Calculated properties

PBEsol on r²SCAN+rVV10 geometries predicts that an isolated slab with 4 metal-atom layers built from bulk ferroelectric Pca21 ZrO2 in the (011) orientation (polar axis c, with 1 × (F⁻ added on the positive face and O replaced by F on the negative face) per 38 Å² cell) (remark: not checked against measurements; rough, as the bare film leaves this phase) has an energy change from the bare film (per pair of charges put on the faces, taking up HF and giving off H2O, negative if favorable) of -1.513 eV.
r²SCAN on r²SCAN+rVV10 geometries predicts that a free-standing (001) film of 6 cation layers cut from polar orthorhombic (Pca21) HfO2 (polar axis c, with 2 × (F⁻ added on the positive face and O replaced by F on the negative face) per 26 Å² cell, faces named by its polarization as cut) (remark: not checked against measurements; the film left that phase as it relaxed, and what it became depends on the search; rough, as the bare film leaves this phase) has an energy change from the bare film (per pair of charges put on the faces, taking up HF and giving off H2O, negative if favorable) of -2.935 eV.
LDA on r²SCAN+rVV10 geometries gives an isolated slab with 12 metal-atom layers built from bulk ferroelectric Pca21 Hf0.5Zr0.5O2 in the (011) orientation (polar axis c, Hf and Zr in alternate planes, with 1 × (OH⁻ added on the positive face and H⁺ added on the negative face) per 37 Å² cell) (remark: not checked against measurements; rough, as the bare film leaves this phase) an energy change from the bare film (per pair of charges put on the faces, taking up H2O, negative if favorable) of -1.899 eV.